According to r²SCAN+rVV10, the etch step F(g) → F (on its neighbour Si), with none of the surface's bonds parted, though Ge-Si is stretched to 3.0 Å (the first reaction of F• near the Ge-Si back bond of (*Si)2(*SiF)GeF) on Si₀.₅Ge₀.₅(100)-(2×1) with one F per dimer atom (near the site: one Si atom starts bonded to Si at 2.35, Ge at 2.39, Ge at 2.40, Ge at 2.40 Å, 1.22 nm² cell) (remark: its electronic state is in doubt; one random arrangement of the alloy) has a zero-point energy correction to the reaction energy, from separated reactants to product of 0.05 eV. At the DD-r²SCAN level, the S–Li complex (S_N–Li_Al) in AlN (minimum-energy configuration at every charge state) (remark: its two charges lie on unlike sites or axes; not checked against measurements) shows a transition level ε(+/0) measured from the VBM of 1.39 eV, a dε(+1/0)/dP, referenced to the VBM of -2 meV/GPa and a d(EC − ET)/dp, +1/0 level of 46 meV/GPa. At the ωB97M-V/SMD//B3LYP-D4 level, HF₂⁻-induced splitting of the B–O bond in the borosilicate glass model B(OH)₂-OSi(OH)₃ under aqueous conditions (6 additional explicit water molecules, 1 M etchant, associative mechanism) (remark: this method missed its lab check) shows a Gibbs free energy barrier at 25 °C (largest rise from the reactants or any preceding minimum) of 33.5 kJ/mol, a log10 k (Eyring, per bond, k in s⁻¹, 25 °C, 1 M etchant) of 6.9 and a log_10 of the per-bond second-order Eyring rate constant (M⁻¹ s⁻¹) at 25 °C in the dilute limit of 6.9. At the transition-state theory on HSE06-D3(BJ)//r²SCAN+rVV10 level, the etch step (*Si)2(*SiH)Si(OH) + HF(g) + HF(g) → (*Si)2SiF(OH) + *SiH2 + HF(g) (HF breaking the Si-Si dimer bond, with a second HF as the proton's relay) on OH/H-terminated Si(100)-(2×1), one OH and one H per dimer, with the OH groups all on one side of the row (1.18 nm² slab cell) (remark: r2SCAN+rVV10 missed its lab check on barriers; a higher saddle may lie on the way; the surface is metastable, as it has a lower form) shows a log10 of the first-order rate constant in s⁻¹ for reaction of the adsorbed reactant at 25 °C of -19.7, a log10 of the first-order rate constant in s⁻¹ for reaction of the adsorbed reactant at 250 °C of -5.4 and a log10 of the first-order rate constant in s⁻¹ for reaction of the adsorbed reactant at 600 °C of 2.3.